First-principles data

AlRuN₂ [R-3m, No. 166] / PET-MAD-S 1.6 (machine-learned potential) / arithmetic mean of the Voigt and Reuss shear moduli: 62.93 GPa / Young's modulus (Voigt–Reuss–Hill average): 175.5 GPa / elastic constant C11: 307.5 GPa / elastic constant C12: 271.6 GPa / elastic constant C13: 212.1 GPa / elastic constant C33: 509.5 GPa
AuSiAs [F-43m], on the lattice of NiSiAs / MACE-MPA-0 (machine-learned potential) / lowest zone-centre optic mode frequency (negative when imaginary): 215.1 cm⁻¹